Simulation summary

Q: What does derived from a switching path (energies and Berry phases in r2SCAN+rVV10) give for K$_{2}$NbOBr$_{5}$ (Imm2, #44)?
A: The ideal switching field normalised to the depolarisation field P/ε0 is 5.63 % and the ferroelectric well depth as a proportion of the switching energy barrier is 100 %.